Computed values

Formula  Space group  Theory  Result
BaGeTe₂  R-3m  DFT-PBEsol  Debye temperature derived from elastic moduli 205.9 K
K3Bi3Te2SSe3  Cm  rMS-RPBEl  mean atomic volume 33.7 Å³ per atom